Calculated properties

formula, space group, system, theory, result
β-TeO3, -, uniaxially strained by +1% along [0001], r²SCAN, lowest optical phonon frequency at Γ (imaginary shown as negative) 224.4 1/cm; mean clamped-ion dielectric constant 4.580; zero-frequency electronic refractive index (directional average) 2.140
Si5Ge, "P3m1, trigonal", -, r²SCAN, E_f 0.0 eV atom⁻¹